First-principles data

1. O3-nickel(IV) oxide: PBE+D3(BJ) cell parameter a 2.811 Å, crystal density 4.580 g/cm³, mean NN distance 1.877 Å, shortest Ni nearest-neighbor distance 1.877 Å
2. tetragonal HfMoSe5 [I4mm, No. 107]: DFT (PBEsol) cell parameter a 6.711 Å, unit cell dimension c 12.27 Å, crystal density 4.023 g/cm³, mean NN distance 2.396 Å, min. Se–1NN distance 2.338 Å, maximum first-shell Se–neighbour separation r<sub>max</sub> 2.525 Å
3. Sn<sub>3</sub>CaSr<sub>2</sub>O<sub>9</sub> [P4/mmm], at a pressure of 4.5 GPa: r2SCAN meta-GGA cell parameter a 4.019 Å, unit cell dimension c 12.05 Å, crystal density 6.103 g/cm³, mean NN distance 2.171 Å, mean bond length between the Sn site and its 6 nearest neighbours 2.009 Å
4. Al2TaNbN4O2 [P1], -0.8% uniaxial strain along [100]: DFT (PBE) cell parameter a 5.408 Å, lattice constant b 5.845 Å, unit cell dimension c 5.854 Å, crystal density 4.186 g/cm³, mean NN distance 1.836 Å, min. N–1NN distance 1.864 Å